Computed values

* NH4CdPO4·H2O (Pnma, no. 62): r2SCAN+rVV10 P 3p orbital occupancy per atom 1.1, centroid of the occupied P 3p PDOS (E_VBM = 0) -4.63 eV, O 2p orbital occupancy per atom 5.1, centroid of the occupied O 2p PDOS (E_VBM = 0) -2.86 eV
* TaRb2Br6 (Fm-3m, no. 225): r2SCAN+rVV10 magnetic moment per atom 0.11 μB/atom